[SevenNet-l3i5 (machine-learned potential)] ordered Ge0.25Si0.75O2 (No. 150), P321 chemical order, 50% hetero-pairs: total energy with respect to the P3-ordered phase = 0.002 meV per atom